DFT results

formula	space group	theory	remark	formation energy per atom [eV/atom]
Mg$_{2}$NiPdO$_{6}$	R3	LDA	doubtful: it includes the strain energy of another functional's geometry	-1.80
BeCd$_{3}$Se$_{2}$Te$_{2}$	Pmm2	SG4	-	-0.39